* spinel Ni2GeO4, temperature: 600: Boltzmann equation in PET-OMat, on a structure that the potential relaxed and DFT didn't mode-averaged relative phonon linewidth ⟨Γ/ω⟩ (MLFF + BTE, 600 K) 2.43 %, off-diagonal fraction κ_OD/κ_L at 600 K (phonon Boltzmann transport, MLFF) 4.99 %, relative contribution of four-phonon processes to the scattering of heat-carrying modes at 600 K, from the Boltzmann transport equation with a machine-learned potential 6.2 %, MFP below which phonons contribute 50% of κ_lat at 600 K (ML potential, BTE) 44.5 nm
* Mn2Co3Al (Cmmm), temperature: 600: Boltzmann equation in PET-OMat, on a structure that the potential relaxed and DFT didn't mode-averaged relative phonon linewidth ⟨Γ/ω⟩ (MLFF + BTE, 600 K) 1.11 %, off-diagonal fraction κ_OD/κ_L at 600 K (phonon Boltzmann transport, MLFF) 3.13 %, relative contribution of four-phonon processes to the scattering of heat-carrying modes at 600 K, from the Boltzmann transport equation with a machine-learned potential 17.7 %, MFP below which phonons contribute 50% of κ_lat at 600 K (ML potential, BTE) 10.9 nm